Computed values

With HSE, we obtain for tetragonal KBiNb2O6 (potassium bismuth niobium oxide) (P4mm) a volume per atom of 13.3 Å^3/atom.
With GGA-PBEsol, we obtain for cubic intermetallic TiAg2In (Fm-3m) a volume per atom of 17.5 Å^3/atom.
With PET-OMat-S+D3(BJ) (machine-learned potential), we obtain for orthorhombic Mg2Ba2SeS3 (Pmm2) (under uniaxial strain of -1% in the [001] direction) a volume per atom of 25.6 Å^3/atom.
Calculations on monoclinic Mg2SiGeO6 (C2/m) with revPBE0 yield a volume per atom of 8.7 Å^3/atom.